Computed values

When the neutral Mg vacancy in MgY2Ga2 (space group P4/mbm, no. 127) (vs. pure elements, 30 atoms/cell) is calculated with HSE06 (remark: doubtful: it includes the strain energy of another functional's geometry), the defect formation energy is 2.14 eV. We ran MACE-MPA-0 (machine-learned potential) on a neutral Ir-on-Ni antisite in Y2IrNi (space group P4/mmm) (32-atom cell, from the pure elements) and found that its defect formation energy is -0.79 eV. We ran TM on the neutral Y vacancy (14-fold site) in Y4O (space group Pm-3m, no. 221) (35-atom cell, Y-rich growth conditions) (remark: doubtful: it includes the strain energy of another functional's geometry) and found that its defect formation energy is 2.31 eV. When a neutral Ti antisite on the Zn site (site 5 of 5) in TiAg3Zn12 (space group P4/mmm, no. 123) (vs. pure elements, 32 atoms/cell) is calculated with PBEsol, the defect formation energy is 0.23 eV. When a neutral Sb self-interstitial in HfZr3Sb2As2 (space group P3m1, no. 156) (vs. pure elements, 32 atoms/cell) is calculated with MACE-MPA-0 (machine-learned potential), the defect formation energy is 3.45 eV. We ran PBEsol on the neutral Cl vacancy in CsClF2 (space group R-3m, no. 166) (vs. pure elements, 32 atoms/cell) and found that its defect formation energy is 2.01 eV. We ran LDA on a neutral Sc self-interstitial in ScZr4Se8 (space group R-3m, no. 166) (vs. pure elements, 26 atoms/cell) (remark: doubtful: it includes the strain energy of another functional's geometry) and found that its defect formation energy is -2.18 eV. We ran r2SCAN+rVV10 on the neutral Mo vacancy (site 3 of 3) in Mo3Rh5 (space group Amm2, no. 38) (32-atom cell, Mo-rich growth conditions) and found that its defect formation energy is 2.63 eV. When a neutral Se self-interstitial in Pt4SSe5Te2 (space group P1, no. 1) (vs. pure elements, 24 atoms/cell) is calculated with r2SCAN+rVV10, the defect formation energy is 1.92 eV. When the neutral P vacancy (site 1 of 6) in TaNb7As2P6 (space group Cm, no. 8) (vs. pure elements, 32 atoms/cell) is calculated with PBEsol, the defect formation energy is 4.55 eV. We ran r²SCAN on a neutral Ge vacancy (site 2 of 3) in BaGe6 (space group P21/m) (28-atom cell, Ba-rich) and found that its defect formation energy is 0.15 eV. When a neutral As antisite on the In site (site 2 of 4) in In2Ga2PAs3 (space group Pm, no. 6) (vs. pure elements, 32 atoms/cell) is calculated with PET-OMat-S (machine-learned potential), the defect formation energy is 1.40 eV. We ran TM on the neutral La vacancy in LaTa2Ir2 (space group I4/mmm, no. 139) (vs. pure elements, 25 atoms/cell) (remark: doubtful: it includes the strain energy of another functional's geometry) and found that its defect formation energy is 4.86 eV. We ran r²SCAN on the neutral Rb vacancy (14-fold site) in Rb3As2 (space group C2/c, no. 15) (30-atom cell, As-rich growth conditions) and found that its defect formation energy is 0.19 eV. When a neutral Ge vacancy (site 2 of 2) in Ge (space group P42/mnm) (48-atom cell, from the pure elements) is calculated with AM05 (remark: doubtful: it includes the strain energy of another functional's geometry), the defect formation energy is 2.80 eV. We ran r2SCAN-L on a neutral Ir antisite on the Al site (11-fold site) in HfIrAl5 (space group P4/mmm, no. 123) (vs. pure elements, 56 atoms/cell) (remark: doubtful: it includes the strain energy of another functional's geometry) and found that its defect formation energy is -0.36 eV.